Calculations on orthorhombic Hf₂ZrO₆ [Immm, No. 71] (under an applied pressure of 6 GPa) with r²SCAN yield a distance from oxygen to the furthest atom in its first coordination sphere of 2.186 Å and a relative volume variation of -2.095 %.
With PBE, we obtain for monoclinic GdGa₃O₆ [Cm, No. 8] (biaxially strained by +1.2% in the (001) plane) a distance from oxygen to the furthest atom in its first coordination sphere of 2.326 Å and a relative change in the (001) interplanar spacing of -0.685 %.
Calculations on orthorhombic NbOTe [Pmn2₁, No. 31] (under an applied pressure of 20 GPa) with PBEsol yield a distance from oxygen to the furthest atom in its first coordination sphere of 2.006 Å and a relative volume variation of -12.02 %.
With r²SCAN, we obtain for monoclinic YScTaNbO₈ [P2, No. 3] (uniaxially strained by -1.2% along [001]) a distance from oxygen to the furthest atom in its first coordination sphere of 2.480 Å and an average strain perpendicular to the loading direction of 0.358 %.
Calculations on monoclinic ordered FeW₀.₅Mo₀.₅O₄ [P2, No. 3] (biaxially strained by -0.8% in the (010) plane) with PBE yield a distance from oxygen to the furthest atom in its first coordination sphere of 2.160 Å and a relative change in the (010) interplanar spacing of 0.822 %.
Calculations on sinoite (Si₂N₂O) (uniaxially strained by +2% along [100]) with PBE yield a distance from oxygen to the furthest atom in its first coordination sphere of 1.650 Å and an average strain perpendicular to the loading direction of -0.471 %.
With PBEsol, we obtain for PbZrO3 [Amm2] (+1% biaxial strain in the (010) plane) a distance from oxygen to the furthest atom in its first coordination sphere of 2.205 Å and a relative change in the (010) interplanar spacing of -0.784 %.
With PBE, we obtain for monoclinic ordered Sn₀.₂₅Ge₀.₂₅Si₀.₅O₂ [C2, No. 5] (uniaxially strained by -1% along [100]) a distance from oxygen to the furthest atom in its first coordination sphere of 1.771 Å and an average strain perpendicular to the loading direction of 0.193 %.
Calculations on orthorhombic TiSO₅ [Pnma, No. 62] (uniaxially strained by +1% along [010]) with PBEsol yield a distance from oxygen to the furthest atom in its first coordination sphere of 1.790 Å and an average strain perpendicular to the loading direction of -0.255 %.
Calculations on HfMoO5 [Pm] (+3% uniaxial strain along [100]) with PBE yield a distance from oxygen to the furthest atom in its first coordination sphere of 2.267 Å and an average strain perpendicular to the loading direction of -0.730 %.
Calculations on GeSi2O6 [C222] (+3% uniaxial strain along [001]) with LDA yield a distance from oxygen to the furthest atom in its first coordination sphere of 1.723 Å and an average strain perpendicular to the loading direction of -1.326 %.
Calculations on orthorhombic AgCuO [Cmme, No. 67] (under an applied pressure of 5 GPa) with PBEsol yield a distance from oxygen to the furthest atom in its first coordination sphere of 1.815 Å and a relative volume variation of -10.94 %.